Calculations on pyrochlore Lu2Ge2O7 (space group Fd-3m) with DFT-PBEsol yield a formation enthalpy of -2.72 eV atom⁻¹. Calculations on Mg3RhCu2In3 (space group P-62m) with DFT-PBEsol yield a formation enthalpy of -0.16 eV atom⁻¹. With TM, we obtain for InGaTe (space group P3m1) (remark: doubtful: it includes the strain energy of another functional's geometry) a formation enthalpy of -0.11 eV atom⁻¹. Calculations on Ba2SrCa (space group R3m) with rev-vdW-DF2 (remark: doubtful: it includes the strain energy of another functional's geometry) yield a formation enthalpy of 0.02 eV atom⁻¹. Calculations on Rh3Pd (space group I4/mmm) with DFT-PBEsol yield a formation enthalpy of 0.07 eV atom⁻¹. Calculations on Sc4SnGeO4 (space group Cmmm) with DFT-r2SCAN yield a formation enthalpy of -2.64 eV atom⁻¹. In experiments on Cu3Al (phase not stated), the formation enthalpy is -16.8 kcal/mol (298 K). With PET-OMat-S (machine-learned potential), we obtain for Cu3Al (space group P63/mmc) a formation enthalpy of -0.19 eV atom⁻¹. With DFT (LDA), we obtain for Sr4Sn2Bi5 (space group P2/m) (remark: doubtful: it includes the strain energy of another functional's geometry) a formation enthalpy of -0.63 eV atom⁻¹. Calculations on V6CuP (space group P3) with vdW-DF2 (remark: doubtful: it includes the strain energy of another functional's geometry) yield a formation enthalpy of -0.11 eV atom⁻¹. With DFT-PBEsol, we obtain for Cs2AgNbS4 (space group Fddd) a formation enthalpy of -1.07 eV atom⁻¹. Calculations on Pb6HfO8 (space group Fm-3m) with DFT-HSE06 yield a formation enthalpy of -1.41 eV atom⁻¹. With MACE-MPA-0 (machine-learned potential), we obtain for Ta3Mn3Co3AlGa2 (space group Imm2) a formation enthalpy of -0.31 eV atom⁻¹. Calculations on Ti5Au2Al (space group I4/mmm) with DFT-PBEsol yield a formation enthalpy of -0.37 eV atom⁻¹. Calculations on CaMg4La5 (space group P4/mmm) with DFT-PBEsol yield a formation enthalpy of -0.05 eV atom⁻¹. With DFT (LDA), we obtain for SrPt2InSb (space group P21/m) (remark: doubtful: it includes the strain energy of another functional's geometry) a formation enthalpy of -0.77 eV atom⁻¹. With WC, we obtain for SnGePb3Si3 (space group Cm) (remark: doubtful: it includes the strain energy of another functional's geometry) a formation enthalpy of 0.32 eV atom⁻¹.